Calculated properties

At the RPBE on rescaled r2SCAN geometries level, the Ta-C pair (Ta on Ru's site and interstitial C) in Ru (space group P63/mmc) (96-site supercell, 4.55 Å apart, sharing 1 host neighbour, C beside 6 Ru) (remark: not checked against measurements; may not be converged with the k-mesh) shows a binding energy E<sub>b</sub> (positive values indicate an attractive interaction) of -0.003 eV.